First-principles data

| Formula | System | Theory | Remark | VB edge position relative to E_vac on the upper side [eV] | E_CBM − E_vac (top side) [eV] |
|---|---|---|---|---|---|
| a 4-layer stack of WSe2 in AbA BcB CaC AbA stacking | sites lettered from the bottom, anions in capitals | rev-vdW-DF2 | not checked against measurements | -5.170 | -4.089 |